## the reaction SiH4* + I* → SiH3* + HI* on Si-terminated Mo3Si(110)
optB88-vdW//rev-vdW-DF2 results
remark: the same calculation in rev-vdW-DF2 missed its lab check
energy barrier measured from the isolated adsorbed reactants: 1.59 eV

## platinum dialuminide in Fm-3m, No. 225, one H atom captured by the Pt monovacancy, H coordinated by 2 Al, vacancy formation energy included, H referenced to H2 gas and removed Pt to elemental Pt
DFT (r2SCAN) results
remark: not checked against measurements
solution energy E_sol excluding zero-point energy: 3.91 eV
solution energy E_sol including zero-point energy: 3.93 eV

## gas-phase reaction ZrF4(OMe2) → ZrF4 + Me2O
r2SCAN-D4//PBE0-D3(BJ) results
remark: not checked against measurements
BDE_298: 79.4 kJ mol⁻¹

## gaseous ZrCl(NMe2)2, name: chlorobis(dimethylamido)zirconium
ωB97M-V without VV10//ωB97X-D3(BJ) results
remark: not checked against measurements
mean static electronic polarizability ⟨α⟩: 20.6 Å^3

## NH2/H-terminated AlN(10-10) (one NH2 on each top-layer Al, one H on each top-layer N), S atom (in SH, which has no bond to the surface; bonded to H; accepting 5 H bonds from N) of reacted H2S (split into SH (with no bond to the surface) and H (on N)), surface coverage 1.08 nm⁻²
PBEsol ΔSCF on r2SCAN+rVV10 geometries results
remark: not checked against measurements; other products may be lower
E_B(S 2p3/2) − E_B(S 2p3/2 of S bonded to 2 H in gas-phase H2S): -5.29 eV

## CH3NC adsorbed on the Cu(111) surface
optB88-vdW//rev-vdW-DF2 results
remark: the same calculation in rev-vdW-DF2 missed its lab check
formation energy taking CH4(g), NH3(g) and H2(g) as reference states: 3.12 eV

## a-InGaZnO4 obtained at a quenching rate of 3 K ps⁻¹, In atom (with a share of the trapped electrons; neighbours O at 2.13, 2.23, 2.38 and 2.46 Å; nearest metal Ga at 3.14 Å; 3.99 Å from the defect) at interstitial H (charge -1; as a hydroxyl; nearest metals Zn at 2.4 Å, Ga at 2.5 Å, In at 2.6 Å, In at 2.7 Å and Zn at 3.0 Å)
HSE06 on r2SCAN geometries results
remark: such values missed their lab check, which had only other elements; a learned potential made the glass; it may ionize in a larger cell; metals trap two of the electrons, and in HSE06 such forms are almost never as stable as charge +1; includes a lasting rearrangement of the glass
¹¹⁵In quadrupole coupling C_Q (eQV_zz/h): -240 MHz
EFG asymmetry parameter η: 0.78

## gaseous FeOCl, name: chlorooxoiron
ωB97M-V//ωB97X-D3(BJ) results
remark: not checked against measurements; a ground state's spin is unsure
vertical electron affinity (VEA): 2.68 eV
electron affinity E(optimized neutral) − E(optimized anion): 2.75 eV

## reactant complex of the gas-phase reaction Al(CH3CH(CH3)O)(CH3)2 + SiF(OH)(OSiH3)2 → Al(OSiF(OSiH3)2)(CH3CH(CH3)O)(CH3) + CH4, singlet; second reactant: a molecular model of a silanol beside a fluoride; surface modeled: silica
ωB97M-V//ωB97X-D3(BJ) results
remark: not checked against measurements
relative enthalpy at 298 K (vs. separated reactants): -94.1 kJ mol⁻¹

## α-Si3N4 in P31c, Ca on Si's site, on the 6c site with 4 N neighbours at a mean 1.74 Å
DFT (r2SCAN) results
remark: the spin is unsure
number of unpaired electrons (q = -1): 1
number of unpaired electrons (q = -2): 0.0

## the reaction Ir(EtCp)(chd)(g) + 9/4 CH3OH(g) → Ir(s) + 13/2 C2H4(g) + 9/4 CO(g), chd: 1,3-cyclohexadiene
rev-vdW-DF2 results
remark: this method missed its lab check, putting depositions too far uphill
electronic reaction energy ΔE_r: 4.66 eV
Gibbs reaction energy at 200 °C, all gases at 1 bar each: -0.31 eV
Gibbs reaction energy at 300 °C, all gases at 1 bar each: -1.23 eV
Gibbs reaction energy at 400 °C, all gases at 1 bar each: -2.14 eV

## amorphous In-Ga-Zn-O (In:Ga:Zn = 2:1:1), O atom (bonded to 2 In and 2 Zn; 2.76 Å from the defect) at an O vacancy holding one H (charge -1; as H on metal; the missing O was bonded to 2 In and 2 Zn; nearest metals Zn at 1.5 Å, In at 2.1 Å, In at 2.2 Å, Zn at 2.4 Å and In at 3.4 Å)
DFT (r2SCAN) results
remark: such values missed their lab check; a learned potential made the glass; it may ionize in a larger cell; metals trap two of the electrons, and in HSE06 such forms are almost never as stable as charge +1
¹⁷O quadrupolar coupling constant C_Q: -2.00 MHz
EFG asymmetry parameter η: 0.80

## AlMeCl2 adsorbed on bare C54-TiSi2(001), coverage 0.64 per nm², reacted: 2 of its Cl on 1 Ti, its Al on 2 Si and 2 Ti, its C on 1 Ti, 1 of its H on 1 Ti, inserted into a surface bond, and in the surface 2 Si-Si and 2 Si-Ti bonds opened and 1 Si-Ti and 1 Si-Si bonds formed
rev-vdW-DF2 results
remark: not checked against measurements; the thin slab distorts; counts from the monomer, though the vapour can be largely dimers; the surface is metastable, as it has a lower form; other products may be lower
reaction energy for chemisorption from the gas, with reaction at the surface (negative = exothermic): -2.52 eV

## P4mm PbTiO3(001) ferroelectric capacitor with SrO-terminated SrRuO3(001) top and bottom electrodes in short circuit, 17 cation planes thick, ending in TiO2, cubic perovskite SrRuO3 strained to fit the film, abrupt single-domain model, with Zr in place of all the outermost cations at its top interface, at the top electrode
LDA on r2SCAN+rVV10 geometries results
remark: the same calculation in r2SCAN+rVV10 missed its lab check; sensitive to spin; a band edge is near the Fermi level in r2SCAN+rVV10, so carriers may spill into the film; carriers spilled into the film in r2SCAN+rVV10, so barriers and fields reflect a pinned band edge, not the interface; includes any change in the interface's bonding
change in electron Schottky barrier height on polarization reversal (P away from minus toward the electrode): 0.76 eV

## product complex of the gas-phase reaction Si(CH3)3(OCH3) + Si(OH)(OSiH3)3 → Si(CH3)3(OSi(OSiH3)3) + CH3OH, singlet; second reactant: a molecular model of a lone silanol; surface modeled: silica
ωB97X-D3(BJ) results
scissile Si–O bond distance: 4.07 Å
Mayer bond order of the Si–O bond broken in the reaction: 0.00
scissile H–O bond distance: 2.10 Å
Mayer bond order of the H–O bond broken in the reaction: 0.02
distance between the Si and O atoms that become bonded in the reaction: 1.67 Å
Si-O Mayer bond order (bond formed by the reaction): 1.01

## 3-layer stack of GaSe in AbbA CaaC AbbA stacking, stacking written from the bottom layer up, anion sites capitalized
DFT (LDA) results
remark: not checked against measurements
mean on-site electrostatic potential of layer 2 with respect to that of layer 1 (layers labeled from the bottom): 42.3 mV
mean on-site electrostatic potential of layer 3 with respect to that of layer 2 (layers labeled from the bottom): -42.3 mV

## acid hydrolysis of the Si–N bond in the silicon nitride cluster model SiF3-N(SiH3)2 by H3O⁺ in aqueous solution, microsolvated by 3 extra waters, 1 mol/L etchant, associative route
ωB97M-V/C-PCM//B3LYP-D4 results
remark: this method missed its lab check; ωB97M-V's Si-N barriers are far below those from measured etch rates
Gibbs energy of activation at 25 °C taken as the largest increase from the reactants or any preceding minimum: 87.1 kJ mol⁻¹
log10 k (Eyring, per bond, k in s⁻¹, 25 °C, 1 M etchant): -2.5

## alpha-Ga2O3 in R-3c, Zr on Ga's site, charge +1, no free-carrier scattering, averaged over directions
PBEsol (partly with r2SCAN force constants) + T-matrix and Boltzmann transport results
remark: the same calculation in r2SCAN missed its lab check on dopants that give free carriers; the defect's scattering is probably a little low
lattice thermal conductivity at room temperature for a defect concentration of 1 × 10¹⁷ cm⁻³: 15.2 W m⁻¹ K⁻¹
lattice thermal conductivity κ_L (300 K, 1e18 defects/cm³): 15.2 W m⁻¹ K⁻¹
phonon contribution to the thermal conductivity at room temperature with 1 × 10¹⁹ defects per cm³: 15.1 W m⁻¹ K⁻¹
k_ph (300 K, defect conc. 1e20 cm⁻³): 14.1 W m⁻¹ K⁻¹
k_L (300 K, defect conc. 1e21 cm⁻³): 10.1 W m⁻¹ K⁻¹

## unsaturated bond on a Si atom bonded to three N atoms, close to the interface of Si3N4 on the polar faces of Al0.25Ga0.75N, 5.1 Å into the amorphous Si3N4 from interface 2, the N face, (000-1), of Al0.25Ga0.75N against Si3N4, total charge 0, reaction: Si• + HF → Si-F + H
hybrid DFT (HSE06) results
remark: one path at one site in one model; a higher saddle may be missing; more than one step, with one saddle converged; not checked against measurements
energy of the transition state relative to the final state: 0.63 eV

## interstitial H in a non-crystalline In-Ga-Zn mixed oxide (In:Ga:Zn = 2:3:1 by moles of metal), average of 3 sites where the hydroxyl oxygen has 1 In and 2 Ga neighbors
hybrid DFT (HSE06) results
remark: a learned potential made the glass; not checked against measurements
lowest single-hop oxygen-to-oxygen proton migration barrier, charge +1: 0.49 eV

## OH-terminated amorphous TiO2 (4.1 OH nm⁻²), reaction O-H* + Ru(EtCp)2 → O-Ru(EtCp)* + EtCpH (Ru(EtCp)2 = bis(ethylcyclopentadienyl)ruthenium) at a full inhibitor layer of butylphosphonic acid (bound by BuPO3H2 + OH* → PC4H10O3* + H2O; 3.4 per nm²), surface cell area 1.46 nm², p = 10 Pa
transition-state theory on HSE06-D3(BJ)//r2SCAN+rVV10 results
remark: not checked against measurements; from a constrained structure, not a true saddle; its electronic state is in doubt; one patch of a glass that a learned potential made; with estimated vibrations
log10[k(250 °C)/s⁻¹] for the adsorbed precursor state reacting: -71.9

## InAs (F-43m) with S on 6.25% of the As sites (1.1×10²¹ cm⁻³), periodic array of neutral dopants, at the undoped r2SCAN+rVV10 lattice
DFT (r2SCAN) results
remark: not checked against measurements; rough, as the carriers share unlike valleys
average linear lattice expansion if the cell were free to relax: 0.182 %
dopant lattice expansion coefficient β = (Δa/a)/N: 1.64 Å^3
calculated band gap change due to dopant-induced lattice strain alone: -0.030 eV

## SiClCH3 adsorbed on the Co(0001) surface
optB88-vdW//rev-vdW-DF2 results
remark: the same calculation in rev-vdW-DF2 missed its lab check
formation energy (gas-phase reference states: CH4, SiH4, HCl, H2): -1.86 eV

## Rh(211) (stepped surface) with Si on one top-plane Rh site
rev-vdW-DF2 results
remark: this method missed its lab check on pure metals
Si-for-Rh substitution energy vs. solid silicon and rhodium: -2.26 eV
impurity segregation energy, E(this site) − E(same site type 4.5 Å deep): -1.16 eV